Within r2SCAN, Sr2PtAu3Al4 in P-4m2 (remark: metallic, and in good metals electrons carry most of the heat) is found to have a Pugh ratio (K/G) of 3.09, a longitudinal acoustic velocity of 3.79 km s⁻¹, a S-wave velocity V_S of 1.80 km s⁻¹, an average speed of sound of 2.03 km s⁻¹, a Debye temperature of 219 K and a minimum lattice contribution to the thermal conductivity of 0.54 W/(m K).